Simulation summary

We ran r²SCAN on V3W4Mo (P4/mmm) and found that its hyperbolic bandwidth is 0.00 eV and its average interband dielectric loss factor ε″ over the 800–2500 nm band is 32. When YMgZn2 (P63/mmc) is calculated with r²SCAN, the EFG Vzz (Zn) is -0.63 ×10²¹ V/m², the asymmetry parameter of the electric field gradient at Zn is 0.00, the unsigned quadrupole coupling constant (QCC) of Zn is 1.85 MHz and the position of the highest-frequency peak in the zinc NQR spectrum is 0.554 MHz. When CaIr2Al9 (P6/mmm) is calculated with r²SCAN, the average interband dielectric loss factor ε″ over the 800–2500 nm band is 15. When AgHIBr (R3m) is calculated with r2SCAN+rVV10, the electron effective mass for density of states calculations is 0.31 m_e, the effective density of states at the conduction band edge at 300 K is 4.3e+18 cm⁻³, the splitting between the lowest and second-lowest conduction bands is 2.25 eV, the valence-band hole effective mass is 1.2 m_e, the effective hole mass for density of states calculations is 2.7 m_e and the NV (300 K) is 1.1e+20 cm⁻³. When BaCuTe2Se4 (I-42m) is calculated with r2SCAN+rVV10, the theoretical density is 5.88 g/cm^3. We ran r²SCAN on Sc3PdPt2 (P4/mmm) and found that its Sc 3d electron count per atom (filled states) is 1.8, its mean energy of the filled scandium 3d states measured from the Fermi level is -2.90 eV, its Pd 4d electron count per atom (filled states) is 9.3, its mean energy of the filled palladium 4d states measured from the Fermi level is -3.60 eV, its Pt 5d electron count per atom (filled states) is 9.0 and its mean energy of the filled platinum 5d states measured from the Fermi level is -3.90 eV. When Y2GaAlC (P4/mmm) is calculated with r²SCAN, the average interband dielectric loss factor ε″ over the 800–2500 nm band is 25. We ran r²SCAN on TlGd(CO3)2 (C2/c) and found that its E above hull is 0.0 meV per atom, its cohesive energy is 5.90 eV atom⁻¹, its theoretical density is 5.77 g/cm^3 and its spin-orbit-corrected formation energy per atom is -2.039 eV atom⁻¹. We ran r²SCAN on AgAu4Bi (F-43m) and found that its DOS at EF with SOC is 0.25 per eV per atom. When Li4MnSn2Se7 (Cc) is calculated with r2SCAN+rVV10, the electron effective mass for density of states calculations is 0.61 m_e, the effective density of states at the conduction band edge at 300 K is 1.2e+19 cm⁻³, the E(next same-spin CB) − E(lowest CB) is 0.19 eV, the valence-band hole effective mass is 2.8 m_e, the effective hole mass for density of states calculations is 3.0 m_e and the NV (300 K) is 1.3e+20 cm⁻³. When Ba2MnSi2O7 (P4_2/mnm) is calculated with r2SCAN+U shifted to the HSE06 gap, the n(0) is 1.70, the ion-clamped dielectric constant is 2.87, the refractive index n (λ = 589 nm) is 1.71, the birefringence in the long-wavelength limit is 0.002, the Δn(589 nm) is 0.002 and the constringence is 55. We ran r²SCAN on the 193Ir Mössbauer spectrum of ZrIr2Si2 (P4/nmm) and found that its average Mössbauer isomer shift (IS) referenced to iridium metal is 0.68 mm/s.